Simulation summary

| Crystal | Symmetry | Functional | E_f [eV/atom] | observed |
|---|---|---|---|---|
| C7Na2Ta6 | P-3m1 | r2SCAN | -0.40 | - |
| Gd2LiN8NaSi4 | Pca2_1 | HSE06 | -1.25 | - |
| CoGe2Mn2Ni | P2_1/m | r2SCAN | -0.27 | - |
| Cu3KNi3O28P8Sc | P1 | r2SCAN+U | -2.21 | - |
| BeCu2SiTe4 | Pc | r2SCAN | -0.20 | - |
| AlLaN4Pr2 | Ima2 | r2SCAN+rVV10 | -1.48 | - |
| LaLi3N2 | Ia-3 | PBE0 | -0.73 | - |
| Al8Ca3Mg | P-4m2 | r2SCAN | -0.27 | - |
| GdGe14NaO48Ti16 | R3 | r2SCAN+U+rVV10 | -2.53 | - |
| IrOsY | R-3m | r2SCAN | -0.61 | - |
| As3O12Pb4Rb | P6_3 | r2SCAN+rVV10 | -1.56 | - |
| B3C3Er | P-62m | r2SCANh | -0.38 | - |
| Al2MgS4 | R-3m | rev-vdW-DF2 | -1.26 | - |
| In26MoP27 | F-43m | r2SCAN+rVV10 | -0.31 | - |
| As4Ba4O3Zn5 | I-4m2 | r2SCAN+rVV10 | -1.44 | - |
| InHf3S6 | Cm | r2SCAN+rVV10 | -1.58 | - |
| IRbSn12Te12 | R-3 | r2SCAN+rVV10 | -0.34 | - |
| Ag2SbTb5 | Pna2_1 | r2SCAN+rVV10 | -0.48 | - |
| W3Re | Cmmm | r2SCAN | 0.06 | - |
| V4O7 | P-1 | HSE06 | -2.68 | formation enthalpy -631 kcal/mol, or -2.49 eV/atom (298 K) |
| Ac3N2 | R-3m | r2SCAN+rVV10 | -1.06 | - |
| O12Rb4Si5 | P-4 | r2SCAN+rVV10 | -2.74 | - |
| CO3Tl | Cmcm | PBEsol | -1.08 | - |
| HgMn6O13 | P-1 | r2SCAN+U | -1.66 | - |
| B8Rh | P-3m1 | r2SCAN | 0.13 | - |
| B24KN6Sb6Sc21 | P-62m | r2SCAN | -1.09 | - |
| CsAc3Sb2Te2 | R-3m | r2SCAN+rVV10 | -1.64 | - |
| Zr2PtC | Cmcm | PBEsol | -0.91 | - |
| Ir8Zn4GaSi3 | P1 | r2SCAN | -0.47 | - |
| Mo4N15Ti12 | P-3m1 | r2SCAN | -1.54 | - |
| La6Rh5 | Amm2 | r2SCAN | -0.72 | - |
| Cl38FHK8Sn7Sr9 | P1 | r2SCAN+rVV10 | -2.20 | - |